DFT results

Crystal, Space group, System, Method, Remark, Result
Co2Ag3, R-3m, -, DFT-r2SCAN, -, net magnetization 0.77 μB/atom
CdMgLi₂P₂, "P-4m2, no. 115", -, DFT-HSE06, -, calculated smallest direct gap 2.238 eV; reciprocal of the direction-averaged inverse hole effective mass 0.315 mₑ
Al₄AgCo₂Ir, "C2, no. 5", -, BEEF-vdW, doubtful: it includes the strain energy of another functional's geometry, formation enthalpy -0.45 eV atom⁻¹
Cu₃Hg₅, "P4/mmm, no. 123", -, DFT-HSE06, doubtful: it relaxed to a cell whose proportions differ from the given one's by over 8%, density of states within about 0.2 eV of the Fermi energy 0.279 states/eV per atom
Fe5Si, P-3m1, +1% biaxial strain in the (0001) plane, PET-OMat-S (machine-learned potential), -, strain energy per atom 2.677 meV atom⁻¹; average in-plane stress (tensile positive) 3.773 GPa
Zn₂Pb₃Se₂Te₃, "Imm2, no. 44", -, PET-OMat-S (machine-learned potential), -, formation enthalpy -0.35 eV atom⁻¹
C₂HgN₂Se₂, "C2/m, no. 12", -, rev-vdW-DF2, -, formation enthalpy 0.40 eV atom⁻¹
GaInSSe, -, "two-dimensional crystal, under an in-plane biaxial strain of +1.5%", DFT-PBEsol, -, reciprocal of the direction-averaged inverse hole effective mass 0.625 mₑ; strain energy per atom 2.417 meV atom⁻¹; avg. in-plane σ2D (tension > 0) 0.608 N/m